Computed values

1. Cu2Pd(001) surface in I4/mmm, 4.5 Å film: GGA-PBEsol surface energy σ 1.94 J/m^2
2. Al6P2As3Sb in P3m1, neutral P-on-Sb antisite, 48-atom cell: r²SCAN calculated width of the largest electronic gap close to E_F 1.190 eV, calculated energy separation between the highest filled and lowest empty states 1.190 eV
3. GaCoV3Se8 in R3m: DFT-LDA (remark: doubtful: the average over energy may be far from the value at the Fermi level itself, and can even change the other way) mean density of states in a window of roughly ±0.4 eV centred on E_F 0.619 states/eV per atom, degree of spin polarisation around E_F -12.86 %
4. RhCr3S6 in R-3, Zn substituting for Cr (site 2 of 2), 1 in 9: r²SCAN mean density of states in a window of roughly ±0.4 eV centred on E_F 0.376 states/eV per atom, degree of spin polarisation around E_F 10.42 %, total spin magnetic moment of the cell 6.465 Bohr magnetons, largest atomic spin magnetic moment 2.853 Bohr magnetons
5. PdGeSe4 in P2/m, isolated sheet, 1 layer: HSE06+BSE lowest direct exciton binding energy 0.421 eV, lowest bright exciton energy 0.962 eV
6. Al2Ag5CuNi2 in Pm: EAM (force field) transverse sound velocity v_t of the polycrystalline aggregate 2.066 km/s, elastic Debye temperature θ_D 277.9 K
7. LiCa2NSe in P4/mmm, O substituting for N, 1 in 8: HSE ΔE_sub -2.93 eV
8. MoW5V6(001) surface in Immm, 12.9 Å film: BEEF-vdW vacuum work function 4.95 eV